{"compound": "cadmium monoantimonide", "space_group": "Pbca, #61", "method": "HSEsol", "formation energy from the elements [eV per atom]": -0.08, "expt.": "formation enthalpy = -14.4 kJ/mol, or -0.0746 eV/atom (298 K)"}
{"compound": "BaEr₂ZnO₅", "space_group": "Pnma, #62", "method": "PBE0", "static dielectric constant κ": 19.0, "expt.": "static permittivity = 16.3 (ceramic, at 9.9 GHz)"}
{"compound": "K₂CuIn₃Se₆", "space_group": "C2/c, #15", "method": "HSE06+D3", "remark": "it relaxed far from the starting structure", "a-axis length [Å]": 11.351, "b-axis lattice constant [Å]": 11.357, "c lattice constant [Å]": 20.954, "beta [°]": 100.94}
{"compound": "hexagonal Sc3In", "space_group": "P63/mmc", "method": "BEEF-vdW", "formation energy from the elements [eV per atom]": -0.28}